First-principles data

[DFT-LDA] NiAl4 (R-3m), (10-11) surface, 4.9 Å film (remark: doubtful: it includes the strain energy of another functional's geometry): E_surf = 1.3 J/m2
[r2SCAN meta-GGA] orthorhombic Cu4Ag2GaSn (Amm2, #38): D_calc = 9.245 g/cm³, mean nearest-neighbour (NN) spacing = 2.599 Å, unit cell dimension a = 4.284 Å, lattice parameter b = 6.219 Å, cell parameter along the c axis = 8.877 Å